When a (001) surface slab of HfTaSi (with a thickness of about 7 Å, orientation given in the ordered crystal's own axes) is calculated with TM, the work function is 3.30 eV.
We ran HSE06 hybrid DFT on La3CdAlS7 in P63 and found that its theoretical widest gap near the Fermi level is 3.302 eV and its theoretical gap between filled and empty levels is 3.302 eV.
We ran optB88-vdW on a Va_Ru^× center in tetragonal Zr4RuPd in P4/mmm (periodic cell with 24 atoms) and found that its density of states within about 0.4 eV of the Fermi level is 0.804 states/eV per atom.
When tetragonal Ta3W4Cr(110) surface in P4/mmm (6.7 Å slab) is calculated with GGA-PBEsol, the surface energy is 3.27 J/m².
When tetragonal MgPt2In in P4/mmm is calculated with vdW-DF-cx, the density of states within about 0.4 eV of the Fermi level is 0.304 states/eV per atom.
When a Ga_Zn center in tetragonal ZnBr2 in P42/nmc (sublattice concentration 1/8) is calculated with r2SCAN+D3(BJ), the lattice constant a is 3.873 Å, the lattice constant c is 11.56 Å, the mean distance from the doped site to its 4 nearest neighbours is 2.583 Å and the change in volume per atom is 2.066 %.
When tetragonal ordered In0.6Ga0.4Te0.6Se0.4(100) surface in I4/mmm (4.2 Å slab) is calculated with GGA-PBEsol, the surface energy is 0.23 J/m².
We ran HSE06 hybrid DFT on tetragonal Zr4FeGa in P4/mcc (remark: doubtful: it includes the strain energy of another functional's geometry) and found that its formation energy is -0.08 eV per atom.
We ran r2SCAN meta-GGA on monoclinic CrTi2Te4(110) surface in C2/m (10.8 Å slab) (remark: doubtful) and found that its magnetic moment is 0.55 μB per atom.
We ran HISS on tetragonal MgLaPd2Al in P4/nmm and found that its density of states within about 0.2 eV of the Fermi level is 0.515 states/eV per atom.
When the (10-10) surface of Mo2C in P-31m (4.5 Å film) is calculated with r2SCAN meta-GGA, the mean distance to the nearest neighbour is 2.060 Å, the distance between the film's outermost nuclei is 3.028 Å and the shortest distance between two atoms is 2.026 Å.
We ran r2SCAN+D3(BJ) on a Ti_V center in trigonal HfVS4 in P-3m1 (sublattice concentration 1/6) and found that its lattice constant a is 3.487 Å, its lattice constant c is 22.87 Å, its mean distance from the doped site to its 6 nearest neighbours is 2.443 Å and its change in volume per atom is 1.174 %.
We ran GGA-PBEsol on ScZn2 in P6/mmm and found that its theoretical band gap is 0.00 eV.
When an isolated sheet of monoclinic In2Sb4Se4Te5 in Cm (1 monolayer) is calculated with r2SCAN+D3(BJ), the ionization energy is 5.31 eV.
We ran r2SCAN+SOC on a neutral La interstitial in LaZr2Ga2 in I4/mmm (25-atom cell) and found that its density of states within about 0.4 eV of the Fermi level is 0.872 states/eV per atom.
When an Y_Sc center (5-fold site) in tetragonal Sc2Te in I4/mmm (sublattice concentration 1/20) is calculated with r2SCAN meta-GGA, the lattice constant a is 4.122 Å, the lattice constant c is 16.18 Å, the mean distance from the doped site to its 5 nearest neighbours is 3.044 Å and the change in volume per atom is 1.183 %.
We ran HSE12s on La3PSe2 in C2/m and found that its density of states within about 0.4 eV of the Fermi level is 0.373 states/eV per atom.
We ran r2SCAN meta-GGA on a Va_Y^× center in hexagonal YRuGa in P-6m2 (pure-element reservoirs, 36-atom supercell) and found that its formation energy is 3.88 eV.
When tetragonal Ti5ZnSb2(101) surface in I4/mcm (9.2 Å slab) is calculated with r2SCAN meta-GGA, the surface energy is 1.62 J/m².
We ran r2SCAN+SOC on a N_i^× center in monoclinic Sc6Au5Ga in C2/m (periodic cell with 36 atoms) and found that its density of states within about 0.4 eV of the Fermi level is 0.606 states/eV per atom.
When the (100) surface of CaTaIr in P4/nmm (8.9 Å film) is calculated with PET-MAD-S 1.6 (machine-learned potential), the surface energy is 1.66 J/m².
When a Va_Sc^× center (8-fold site) in orthorhombic Sc3HfCo4 in Pmmm (periodic cell with 32 atoms) is calculated with WC, the density of states within about 0.4 eV of the Fermi level is 0.661 states/eV per atom, the spin polarisation near the Fermi level is 5.59 %, the net spin moment of the cell is 2.516 μB and the largest spin moment on one atom is 0.341 μB.
When trigonal CaMgCu2P2 in P-3m1 is calculated with GGA-PBEsol, the density of states within about 0.2 eV of the Fermi level is 0.087 states/eV per atom, the shear modulus (Hill average) is 47.06 GPa, the Young's modulus (Hill average) is 119.2 GPa, the elastic constant C11 is 211.7 GPa, the elastic constant C12 is 71.31 GPa and the elastic constant C13 is 43.51 GPa.
When a H_i^× center in monoclinic PbSn4Se5 in C2/m (periodic cell with 30 atoms) is calculated with HSE06 hybrid DFT, the theoretical widest gap near the Fermi level is 0.232 eV and the theoretical gap between filled and empty levels is 0.000 eV.
We ran r2SCAN meta-GGA on a Cl_O center in cubic Sr2CoNbO6 in Fm-3m (sublattice concentration 1/24) and found that its net spin moment of the cell is 15 μB and its largest spin moment on one atom is 2.961 μB.
When tetragonal BaPt4Si4(100) surface in I4/m (8.4 Å slab) is calculated with r2SCAN meta-GGA, the surface energy is 1.27 J/m².
We ran r2SCAN meta-GGA on a Ti_Pt^× center in orthorhombic TiPt2Ga in Pmmn (periodic cell with 32 atoms) and found that its density of states within about 0.4 eV of the Fermi level is 0.565 states/eV per atom.
We ran rVV10 on an isolated sheet of trigonal Pd3V2S8 in P-3m1 (thickness of 2 layers) and found that its theoretical smallest direct gap is 1.308 eV.
When a Ti_Bi center in orthorhombic LaBiAl2O6 in Imm2 (sublattice concentration 1/4) is calculated with GGA-PBEsol, the net spin moment of the cell is 1 μB and the largest spin moment on one atom is 0.675 μB.
When an isolated sheet of monoclinic ZrSSe in P2/m (1 monolayer) is calculated with HISS, the electron affinity is 5.17 eV.
We ran HSE06 hybrid DFT on an Al_Zn center (site 3 of 4) in monoclinic Cd3Zn4SSe6 in Cm (sublattice concentration 1/12) and found that its theoretical widest gap near the Fermi level is 1.769 eV and its theoretical gap between filled and empty levels is 0.000 eV.
We ran GGA-PBEsol on a Ti_i^× center in monoclinic TiNb2WC2 in Pm (periodic cell with 24 atoms) and found that its density of states within about 0.4 eV of the Fermi level is 0.489 states/eV per atom.